interstitial-type O defect near the boundary of non-crystalline HfO2 on non-crystalline InGaZn4O7 (7.1 Å into the amorphous InGaZn4O7 from interface 1, bonded to 1 In + 1 O + 1 Zn at charge 0, bonded to 1 Ga + 1 In + 1 Zn at charge -2) was studied in r2SCAN (remark: one site in one model; a metastable level in HSE06; the glass itself may hold the carrier; the defect moves or rebonds away from this site; not converged with the cell's size; the same calculation in HSE06 missed its lab check), where its E(-1/-2) − EV, with EV of amorphous InGaZn4O7 equals 0.50 eV.